Simulation summary

## CaGa2I6 (space group R3), start: r²SCAN
G0W0 from r²SCAN results
minimum direct band gap Eg (G0W0 on r2SCAN): 4.31 eV
Eg,dir − Eg (G0W0 on r2SCAN): 0.14 eV